Computed values

DFT (PBEsol) run on rock-salt PuSb(001) surface, 12.3 Å thick film finished: density of electronic states g(E) within roughly 0.2 eV on either side of the Fermi level = 4.763 states/eV per atom, degree of spin polarisation around EF = 97.52 %, highest spin moment of any atom = 5.088 Bohr magnetons
DFT (r2SCAN) run on UAsS(100) surface [I4/mmm], 7.6 Å thick film finished: density of electronic states g(E) within roughly 0.2 eV on either side of the Fermi level = 0.695 states/eV per atom, degree of spin polarisation around EF = 86.79 %, highest spin moment of any atom = 2.191 Bohr magnetons